Formula & Symmetry & Case & Method & Remark & Result \\
\hline
hydroxylated α-Al$_2$O$_3$(0001) with 15.3 bridging OH per nm² & - & reaction O-H* + Sn(iPr)(NMe2)3 → O-Sn(iPr)(NMe2)2* + HNMe2 (first ligand exchange), cell area 1.37 nm² & r²SCAN+rVV10 & not checked against measurements & adsorption energy before reaction (negative if bound) -1.31 eV; reaction energy (from the separated reactants to the separated products) -1.22 eV; reaction energy (from the separated reactants to the separated products, at the best site found) -1.41 eV; reaction energy (from the separated reactants to the adsorbed products, before desorption) -0.68 eV \\
Hf,C-codoped wurtzite Al$_{0.67}$Sc$_{0.33}$N with 4.17% of the cation sites occupied by Hf and 4.17% of the anion sites by C & - & stress-free, single Al$_{30}$Sc$_{16}$Hf$_2$C$_2$N$_{46}$ special quasirandom structure, collective polarization reversal through the hexagonal-BN-like intermediate & LDA & the same calculation in r2SCAN+rVV10 missed its lab check; real films switch at far lower fields & intrinsic coercive field from the path's steepest slope (forward) 7.2 MV/cm; intrinsic coercive field from the path's steepest slope (backward) 6.3 MV/cm \\
reaction C6H6* → cyclo[CCHCHCHCHCH]* + H* on Ru/Si-terminated CsCl-type RuSi(110) precovered with 14.4 Si per nm² & - & supercell area of 0.97 nm² & harmonic transition-state theory on r²SCAN+rVV10//rev-vdW-DF2 & the same calculation in rev-vdW-DF2 missed its lab check on clean surfaces' barriers; the surface itself rearranges & log10 of the backward rate constant in s⁻¹ (300 °C, per site at unit coverages) 1.5 \\
H interstitial near the amorphous HfO$_2$/amorphous Al$_2$O$_3$ interface & - & amorphous HfO$_2$ layer, 5.8 Å away from interface 1, bonded to 1 oxygen when the charge is +1 and to 3 hafnium when it is -1 & HSE06 & one site in one model; the H stays a proton, with its electrons on the stack's own atoms; its depth differs with its charge; this method missed its lab check & effective correlation energy U (charge 0) -1.42 eV \\
wurtzite GaN & - & Be$_\text{Ga}$–Va$_\text{Ga}$ center, μ$_{tot}$(q = +2) = 2 μB, μ$_{tot}$(q = +1) = 1 μB & HISS + one-dimensional multiphonon theory with HSE06 coupling & the same atoms are lower as another defect; such values missed their lab check badly, and real capture can be far faster & direct multiphonon capture cross-section at 300 K (hole capture at charge +1) 6.8e-18 cm² \\
reaction RhCl(CO)2* → RhCl(CO)* + CO* on Si-terminated MnP-type RhSi(011) (axes b < a < c) precovered with 20.2 Rh per nm² & - & supercell area of 1.58 nm² & RPBE//rev-vdW-DF2 & the surface itself rearranges; the clean surface's value is doubtful & energy of the transition state less that on the clean surface, both relative to the gas -1.17 eV \\
amorphous 1:1:2 indium-gallium-zinc oxide & - & O atom (neighbours Ga at 1.86 Å (which has 4 O), Zn at 1.95 Å (4 O), Zn at 1.97 Å (4 O), Zn at 2.00 Å (4 O)), quenched, defect-free, sample ID 7, 1 eV broadening applied, energy calibrant: measured ZnO peak & r²SCAN with half a core hole & not checked against measurements; a learned potential made the glass & peak cross-section of the O K-edge absorption (1st of 3 peaks) 1.15 Mb; peak cross-section of the O K-edge absorption (2nd of 3 peaks) 1.25 Mb; peak cross-section of the O K-edge absorption (3rd of 3 peaks) 0.60 Mb \\
gaseous SbCl3(NHMe2) & - & name: trichloro(dimethylamine)antimony & binary-encounter-Bethe (BEB) theory on Hartree-Fock orbitals with an ωB97M-V threshold & not checked against measurements & total electron-impact ionization cross section at 70 eV 21.0 Å²; total electron-impact ionization cross section at 100 eV 20.2 Å²; total electron-impact ionization cross section at 200 eV 15.7 Å²; total electron-impact ionization cross section at 500 eV 9.03 Å²; total electron-impact ionization cross section at 1000 eV 5.43 Å² \\
Si–Si scission by aqueous N(CH$_3$)$_4$⁺/OH⁻ in SiH$_2$F-SiH$_3$ (Si cluster model) & - & with 3 extra water molecules treated explicitly, 1 mol L⁻¹ preassembled etchant, via an associative pathway & LC-ωPBE-D3(BJ)/SMD//B3LYP-D4 & this method missed its lab check; no saddle was found, so a constrained structure stands in for it; in ωB97M-V/SMD it lies below a neighboring minimum, so is no barrier from that side & Gibbs energy of the first transition state relative to the separated reactants (Si-O forms, 25 °C) 23.7 kJ/mol \\
zinc-blende SiGe & F-43m & Sn on Ge's site next to interstitial F, an ordered alloy, charge -1, C3v symmetry, local vibrational mode: the 3rd highest of 3, 2-fold degenerate, in a phonon gap & PBEsol at r²SCAN's lattice & its lab check passed, but had no case like this; may depend on the cell's size and k-points & harmonic wavenumber 248 cm-1 \\
pristine Al(111) & - & ordered monolayer of the thiol C6H5F9S (R-SH → RS* + ½ H2, R = 1H,1H,2H,2H-perfluorohexyl), 1-molecule cell, 2.42 molecules/nm² & BEEF-vdW on rev-vdW-DF2 geometries & this kind of calculation missed its lab check; such changes were mostly too negative; a thicker slab binds a little more weakly & change in work function on coating -0.50 eV \\
I-for-Si substitution at one site 2.7 Å below the Si-terminated hexagonal MoSi$_2$(10$\bar{1}$1) surface & - & - & BEEF-vdW on rescaled rev-vdW-DF2 geometries & the same calculation in rev-vdW-DF2 missed its lab check on pure metals; metastable, as a structure with a displaced host atom lies over 1 eV lower & substitution energy (I taken from gaseous HI minus ½ H2, Si returned to solid Si) 4.14 eV; segregation energy (from the like site 4.5 Å deep, negative if this site is favored) -0.57 eV \\